{"formula": "Pb2HfZrO6", "sg": "No. 107", "case": "(110) biaxial strain, ε = -2%", "xc": "DFT (r2SCAN)", "strain normal to the (110) plane [%]": 1.321}
{"formula": "Na2MnF6", "sg": "No. 225", "xc": "PET-OMat-S (machine-learned potential)", "volume [Å³/atom]": 13.2}
{"formula": "CoCdO3", "sg": "Pnma", "xc": "SevenNet-l3i5 (machine-learned potential)", "volume [Å³/atom]": 11.1}
{"formula": "NaInF4", "sg": "R-3m", "xc": "DFT (PBEsol)", "lattice constant a [Å]": 3.822, "lattice constant c [Å]": 18.21, "density [g/cm³]": 4.621, "mean distance to the nearest neighbour [Å]": 2.180}